Calculated properties

We ran DFT-LDA on an isolated Cr solute atom in MnP-type PdSi and found that its heat of solution of chromium on the palladium sublattice is -0.37 eV, its solution energy of Cr on the Pd site at saturation is 0.79 eV, its volume change per Cr atom substituting for Pd is -3.9 Å^3 and its solute–vacancy binding energy of Cr substituting for Pd is 0.09 eV.